Calculated properties

PBEsol ΔSCF on r2SCAN geometries gives a Sn vacancy neighboring Y on the Sn site in alpha-SnO in P4/nmm (charge -1, atom: Sn with 3 O at 2.11 to 2.18 Å, 2.2 Å from the defect) (remark: such values missed their lab check, which had only other elements) a Sn 3d XPS chemical shift relative to the defect-free host of -0.27 eV.